Crystal & Symmetry & System & Functional & Remark & Result \\
\hline
yttrium tantalum nitride Y$_4$TaN$_5$ & I4, no. 79 & (110) surface, 15.8 Å film & HSE06 & doubtful: it includes the strain energy of another functional's geometry & surface energy 1.84 J/m² \\
Mo3Co3Al2 & R32 & (10-10) surface, 4.0 Å film & optB88-vdW & doubtful: it includes the strain energy of another functional's geometry & surface energy 2.33 J/m² \\
ordered W$_{0.5}$Mo$_{0.5}$S$_2$ & - & V$_{\mathrm{Mo}}^{0}$ in a sheet, 24-atom cell & r²SCAN & - & computed maximum bandgap in the neighbourhood of the Fermi energy 0.683 eV; computed energy separation between the highest filled and lowest empty states 0.277 eV \\
BaAgBiS3 & P21/m & (001) surface, 8.8 Å film & HSE06 & - & mean NN distance 2.704 Å; geometric slab thickness excluding atomic radii 6.546 Å; shortest interatomic distance d$_{min}$ 2.488 Å \\
Y8Ge3PS4 & R-3m & neutral Y interstitial, 32-atom cell & HISS & - & density of states within about 0.4 eV of the Fermi energy 0.185 states/eV per atom \\
Cs$_3$GeF$_7$ & P4/mbm, no. 127 & K$_{\mathrm{Cs}}$ (10-fold site), 16.7% K & B3PW91 & - & computed maximum bandgap in the neighbourhood of the Fermi energy 7.069 eV; computed energy separation between the highest filled and lowest empty states 7.069 eV \\
strontium copper fluoride Sr$_2$CuF$_6$ & Cmce, no. 64 & - & r²SCAN & - & max. atomic spin moment m$_s$ 0.771 μB \\
CaIrGaSn intermetallic & Cmc2$_1$, no. 36 & (110) surface, 11.8 Å film & HSEsol+SOC & - & computed energy gap 0.00 eV \\
YHSe$_2$ & P2$_1$/m, no. 11 & two-dimensional (2D) nanosheet, 1 layer & r2SCAN+D3(BJ) & - & ΔH$_f$ -1.32 eV atom⁻¹ \\
NbCoAl intermetallic & I4mm, no. 107 & Ta$_{\mathrm{Nb}}$, 1 in 9 & HSE03 & - & density of states within about 0.4 eV of the Fermi energy 0.375 states/eV per atom; spin polarization near E$_F$ -10.83 %; cell spin magnetic moment 15.18 μB; max. atomic spin moment m$_s$ 1.715 μB \\
scandium zirconium nitride Sc$_2$ZrN$_3$ & P$\bar{3}$m1, no. 164 & - & PBEsol & - & compression modulus 231 GPa \\
Ti$_2$WCo intermetallic & P4/mmm, no. 123 & V$_{\mathrm{Co}}^{0}$, 32-atom cell, from the pure elements & PBEsol & - & formation energy E$_f$ 1.96 eV \\